Simulation summary

| compound | space group | method | result |
|---|---|---|---|
| Rh2HfGa | I4/mmm, #139 | r2SCAN | calculated band gap 0.00 eV |
| KMg4P3 | P4/mmm, #123 | r2SCAN | energy of formation -0.78 eV/atom |